First-principles data

Formula & Symmetry & System & Method & Remark & Result \\
\hline
Y₂SrSi₂ & P4mm & +2% axial strain along [001] at fixed cross-section & SevenNet-0 (machine-learned potential) & doubtful: it relaxed to a cell whose proportions differ from the given one's by over 8% & E(ε) − E(0) 2.110 meV per atom; uniaxial stress σ (positive in tension) 0.927 GPa \\
Sb₄S₃Te₃ & C2/m & +2.4% [001] uniaxial strain & DFT (LDA) & - & E(ε) − E(0) 2.828 meV per atom; uniaxial stress σ (positive in tension) 1.352 GPa \\
HfMg₂GeO₆ & R3 & +0.75% (0001) biaxial strain & DFT (PBE) & - & E(ε) − E(0) 1.329 meV per atom; mean biaxial stress (tension positive) 2.775 GPa \\
Ti₂TaHfO₈ & Pmmm & +0.5% (001) biaxial strain & CHGNet 0.3.0 (machine-learned potential) & - & E(ε) − E(0) 0.835 meV per atom; mean biaxial stress (tension positive) 2.242 GPa \\
C₃Si & P-4m2 & -2% (001) biaxial strain & RPBE & - & E(ε) − E(0) 12.56 meV per atom; mean biaxial stress (tension positive) -12.55 GPa \\
SbGa2P2As & Imm2 & -2% biaxial strain in the (100) plane & PET-OMAD-S (machine-learned potential) & - & E(ε) − E(0) 7.308 meV per atom; mean biaxial stress (tension positive) -2.661 GPa \\
NiPtK₄H₄ & P4/mmm & -1% [110] uniaxial strain & MACE-MPA-0+D3(BJ) (machine-learned potential) & - & E(ε) − E(0) 0.214 meV per atom; uniaxial stress σ (positive in tension) -0.351 GPa \\
SiC₄ & R3m & -1% (0001) biaxial strain & MEAM (force field) & - & E(ε) − E(0) 3.030 meV per atom; mean biaxial stress (tension positive) -6.936 GPa \\
hexagonal zinc monoselenide & - & (0001) in-plane biaxial strain of +3%, no out-of-plane cell relaxation & DFT (PBE) & - & E(ε) − E(0) 14.20 meV per atom; mean biaxial stress (tension positive) 3.598 GPa \\
PHF2 & P212121 & -1.5% biaxial strain in the (001) plane & rev-vdW-DF2 & - & E(ε) − E(0) 0.508 meV per atom; mean biaxial stress (tension positive) -0.378 GPa \\
germanium carbide & P3m1 & (0001) in-plane biaxial strain of -4.5%, no out-of-plane cell relaxation & SevenNet-l3i5+D3(BJ) (machine-learned potential) & - & E(ε) − E(0) 81.92 meV per atom; mean biaxial stress (tension positive) -27.44 GPa \\
rutile titanium(IV) oxide & - & +1% [001] uniaxial strain & DFT (PBE) & - & E(ε) − E(0) 1.156 meV per atom; uniaxial stress σ (positive in tension) 3.559 GPa \\
Al₅Ga₃As₈ & P3m1 & +2.4% (11-20) biaxial strain & GFN1-xTB (tight binding) & - & E(ε) − E(0) 9.559 meV per atom; mean biaxial stress (tension positive) 2.781 GPa \\
NiCo₂RuSi₈ & C2/m & -0.5% (010) biaxial strain & DFT (PBE) & - & E(ε) − E(0) 0.513 meV per atom; mean biaxial stress (tension positive) -1.245 GPa \\
LaYNb2O8 & C2 & -1% uniaxial strain along [010] & r2SCAN+rVV10 & - & E(ε) − E(0) 0.699 meV per atom; uniaxial stress σ (positive in tension) -1.726 GPa \\
AlGaIn₂N₄ & P3m1 & -1.2% [0001] uniaxial strain & GFN1-xTB (tight binding) & - & E(ε) − E(0) 0.884 meV per atom; uniaxial stress σ (positive in tension) -1.572 GPa \\
PtSn₃Se₈ & P-3m1 & (0001) in-plane biaxial strain of +2%, no out-of-plane cell relaxation & rev-vdW-DF2 & - & E(ε) − E(0) 8.571 meV per atom; mean biaxial stress (tension positive) 2.692 GPa \\
delafossite CuRhO2 & R-3m & +3.6% biaxial strain in the (0001) plane, other dimensions held & DFT (PBE) & - & E(ε) − E(0) 27.05 meV per atom; mean biaxial stress (tension positive) 9.609 GPa \\
cadmium monoxide & - & 2D slab, biaxial in-plane strain ε = -1.2% & DFT (LDA) & doubtful & E(ε) − E(0) 5.014 meV per atom; average in-plane stress σ2D (+ tensile, − compressive) -1.197 N/m \\
Nb5VN3 & Cm & +1.5% biaxial strain in the (001) plane, other dimensions held & PET-MAD-S 1.6 (machine-learned potential) & - & E(ε) − E(0) 8.418 meV per atom; mean biaxial stress (tension positive) 6.722 GPa \\
TaVAs₂Br₂ & - & 2D slab, biaxial in-plane strain ε = +1% & PET-OMat-S (machine-learned potential) & - & E(ε) − E(0) 1.452 meV per atom; average in-plane stress σ2D (+ tensile, − compressive) 0.692 N/m \\
sodium magnesium trifluoride & Pnma & +3% [100] uniaxial strain & DFT (PBEsol) & - & E(ε) − E(0) 3.100 meV per atom; uniaxial stress σ (positive in tension) 3.321 GPa \\
AlGa₂In₂P₅ & R3m & -2.4% (0001) biaxial strain & PET-OMat-S (machine-learned potential) & - & E(ε) − E(0) 12.75 meV per atom; mean biaxial stress (tension positive) -3.848 GPa \\
calcium metavanadate & C2/m & -0.5% [001] uniaxial strain & SevenNet-l3i5 (machine-learned potential) & - & E(ε) − E(0) 0.066 meV per atom; uniaxial stress σ (positive in tension) -0.256 GPa \\
InSr₂SbN₄ & C2/m & +0.75% (001) biaxial strain & PET-OMat-S (machine-learned potential) & - & E(ε) − E(0) 1.098 meV per atom; mean biaxial stress (tension positive) 1.539 GPa \\
MgCd2ZnSe4 & Amm2 & -3.6% uniaxial strain along [100] & DFT (PBEsol) & - & E(ε) − E(0) 5.750 meV per atom; uniaxial stress σ (positive in tension) -1.896 GPa \\
Nb₄BPTe₂ & P-3m1 & (0001) in-plane biaxial strain of +1.5%, no out-of-plane cell relaxation & PET-OMat-S (machine-learned potential) & - & E(ε) − E(0) 7.726 meV per atom; mean biaxial stress (tension positive) 4.408 GPa \\
WMo3 & P2/m & +3% uniaxial strain along [100] & EAM (force field) & - & E(ε) − E(0) 13.06 meV per atom; uniaxial stress σ (positive in tension) 8.637 GPa \\
CrZr₂Si₆ & C222 & -3.6% (100) biaxial strain & MACE-MPA-0 (machine-learned potential) & - & E(ε) − E(0) 45.72 meV per atom; mean biaxial stress (tension positive) -14.61 GPa \\
cubic lanthanum aluminium oxide & - & -1.2% (111) biaxial strain & DFT (PBEsol) & - & E(ε) − E(0) 4.975 meV per atom; mean biaxial stress (tension positive) -5.990 GPa \\
tetragonal strontium titanium trioxide & - & (001) in-plane biaxial strain of +1.5%, no out-of-plane cell relaxation & PET-OMat-S (machine-learned potential) & - & E(ε) − E(0) 6.111 meV per atom; mean biaxial stress (tension positive) 5.158 GPa \\
GeSc₂Te₄ & - & 2D slab, uniaxial Δa/a0 = +2.4% at fixed transverse dimensions, with a the shortest lattice vector & PET-OMat-S (machine-learned potential) & - & E(ε) − E(0) 3.086 meV per atom; uniaxial stress (tension positive) 1.865 N/m \\